DFT-r2SCAN predicts that CuErSb2 (P4/nmm, No. 129) has a mean Bader atomic volume of erbium of 16.7 Å3, a mean Bader atomic volume of copper of 14.9 Å3 and a mean Bader atomic volume of antimony of 28.9 Å3.
DFT-r2SCAN gives Al4Ag8Sr (I4/mmm, No. 139) a mean Bader atomic volume of strontium of 17.9 Å3, a mean Bader atomic volume of silver of 21.0 Å3 and a mean Bader atomic volume of aluminum of 12.7 Å3.
DFT-r2SCAN gives Sn3FeZr5 (P63/mcm, No. 193) a mean Bader atomic volume of zirconium of 16.8 Å3, a mean Bader atomic volume of iron of 18.8 Å3 and a mean Bader atomic volume of tin of 29.4 Å3.
DFT-r2SCAN gives orthorhombic SnSrO3 (Pnma, No. 62) a mean Bader atomic volume of strontium of 16.0 Å3, a mean Bader atomic volume of tin of 9.6 Å3 and a mean Bader atomic volume of oxygen of 13.6 Å3.
r2SCAN+rVV10 predicts that Ba6Sb2I3Cl (C2/m, No. 12) has a mean Bader atomic volume of barium of 31.5 Å3, a mean Bader atomic volume of antimony of 57.4 Å3, a mean Bader atomic volume of iodine of 53.3 Å3 and a mean Bader atomic volume of chlorine of 35.6 Å3.
DFT-r2SCAN gives PtNi (R-3m, No. 166) a mean Bader atomic volume of nickel of 10.7 Å3 and a mean Bader atomic volume of platinum of 16.1 Å3.
r2SCAN+rVV10 predicts that C2H4AgN3S2 (P21/c, No. 14) has a mean Bader atomic volume of silver of 20.7 Å3, a mean Bader atomic volume of carbon of 8.5 Å3, a mean Bader atomic volume of nitrogen of 17.0 Å3, a mean Bader atomic volume of hydrogen of 2.9 Å3 and a mean Bader atomic volume of sulfur of 25.1 Å3.
DFT-r2SCAN predicts that ZnCu2MgSr (Imm2, No. 44) has a mean Bader atomic volume of strontium of 19.3 Å3, a mean Bader atomic volume of magnesium of 7.9 Å3, a mean Bader atomic volume of copper of 23.8 Å3 and a mean Bader atomic volume of zinc of 25.7 Å3.
DFT-r2SCAN predicts that Sc6FeBi2 (P-62m) has a mean Bader atomic volume of scandium of 14.4 Å3, a mean Bader atomic volume of iron of 38.2 Å3 and a mean Bader atomic volume of bismuth of 41.4 Å3.
r2SCAN+rVV10 predicts that C10H12N6O4S2 (P-1, No. 2) has a mean Bader atomic volume of carbon of 9.1 Å3, a mean Bader atomic volume of hydrogen of 4.8 Å3, a mean Bader atomic volume of oxygen of 17.5 Å3, a mean Bader atomic volume of nitrogen of 14.9 Å3 and a mean Bader atomic volume of sulfur of 14.2 Å3.
r2SCAN+rVV10 gives NiPd3Te8 (C2/m) a mean Bader atomic volume of nickel of 12.8 Å3, a mean Bader atomic volume of palladium of 18.3 Å3 and a mean Bader atomic volume of tellurium of 27.6 Å3.
DFT-r2SCAN gives Pt4Pd3Zr2 (C2/m, No. 12) a mean Bader atomic volume of zirconium of 11.9 Å3, a mean Bader atomic volume of palladium of 15.9 Å3 and a mean Bader atomic volume of platinum of 18.5 Å3.
r2SCAN+rVV10 predicts that InMgCsCl6 (P312, No. 149) has a mean Bader atomic volume of cesium of 38.7 Å3, a mean Bader atomic volume of magnesium of 5.5 Å3, a mean Bader atomic volume of indium of 13.5 Å3 and a mean Bader atomic volume of chlorine of 32.6 Å3.
DFT-r2SCAN gives Cu4BaS4 (I4/m, No. 87) a mean Bader atomic volume of barium of 24.9 Å3, a mean Bader atomic volume of copper of 12.9 Å3 and a mean Bader atomic volume of sulfur of 23.2 Å3.
DFT-r2SCAN gives BeNa2SiS4 (I-4, No. 82) a mean Bader atomic volume of sodium of 9.9 Å3, a mean Bader atomic volume of beryllium of 2.1 Å3, a mean Bader atomic volume of silicon of 5.8 Å3 and a mean Bader atomic volume of sulfur of 33.2 Å3.
DFT-r2SCAN gives AgRu2La6 (C2/m, No. 12) a mean Bader atomic volume of lanthanum of 27.0 Å3, a mean Bader atomic volume of ruthenium of 26.4 Å3 and a mean Bader atomic volume of silver of 39.0 Å3.
r2SCAN+rVV10 predicts that C12H16ClN5O2S (P-1, No. 2) has a mean Bader atomic volume of carbon of 9.4 Å3, a mean Bader atomic volume of hydrogen of 5.6 Å3, a mean Bader atomic volume of oxygen of 17.2 Å3, a mean Bader atomic volume of nitrogen of 13.8 Å3, a mean Bader atomic volume of sulfur of 16.9 Å3 and a mean Bader atomic volume of chlorine of 34.1 Å3.
DFT-r2SCAN gives PdNa2C2 (P-3m1, No. 164) a mean Bader atomic volume of sodium of 9.9 Å3, a mean Bader atomic volume of palladium of 32.7 Å3 and a mean Bader atomic volume of carbon of 18.5 Å3.
r2SCAN+rVV10 gives C18H13Cl2NO3 (P-1, No. 2) a mean Bader atomic volume of carbon of 9.7 Å3, a mean Bader atomic volume of hydrogen of 6.5 Å3, a mean Bader atomic volume of oxygen of 15.0 Å3, a mean Bader atomic volume of nitrogen of 15.3 Å3 and a mean Bader atomic volume of chlorine of 29.7 Å3.
r2SCAN+rVV10 predicts that AlNaCs2Cl6 (Fm-3m, No. 225) has a mean Bader atomic volume of cesium of 34.9 Å3, a mean Bader atomic volume of sodium of 9.0 Å3, a mean Bader atomic volume of aluminum of 4.2 Å3 and a mean Bader atomic volume of chlorine of 30.2 Å3.
r2SCAN+U predicts that PbMnO4B (Pnma, No. 62) has a mean Bader atomic volume of lead of 23.4 Å3, a mean Bader atomic volume of manganese of 7.9 Å3, a mean Bader atomic volume of boron of 1.7 Å3 and a mean Bader atomic volume of oxygen of 13.6 Å3.
DFT-r2SCAN gives RbSi (I41/acd, No. 142) a mean Bader atomic volume of rubidium of 30.7 Å3 and a mean Bader atomic volume of silicon of 36.4 Å3.
DFT-r2SCAN gives Al4InZn3Sr2 (P-4m2, No. 115) a mean Bader atomic volume of strontium of 19.4 Å3, a mean Bader atomic volume of zinc of 24.9 Å3, a mean Bader atomic volume of indium of 29.1 Å3 and a mean Bader atomic volume of aluminum of 18.2 Å3.
r2SCAN+rVV10 gives La3Ge3Br2 (C2/m, No. 12) a mean Bader atomic volume of lanthanum of 23.4 Å3, a mean Bader atomic volume of germanium of 27.5 Å3 and a mean Bader atomic volume of bromine of 32.6 Å3.